Q: What does diffusion Monte Carlo on cohesion (with LDA's fixed nodes, against r2SCAN) give for wurtzite BP (space group P63mc)?
A: The DMC correction to the cohesive energy is -0.07 eV/atom.

Q: What does a test of r2SCAN+U's magnetic order (no splitting calculated) give for Fe2O2(TeO3) (space group P21/c)?
A: The mean AM spin splitting at the HSE06 level is 0.000 eV.

Task: estimate the HSE06 result for Ca3MgSe4 (space group Pm-3m).
Answer: calculated minimum direct energy gap 2.04 eV and calculated band gap including spin-orbit coupling 1.89 eV

Q: What does r2SCAN+D4 give for Nb2Se8TeV (space group P21/m)?
A: The calculated energy gap is 0.0 eV.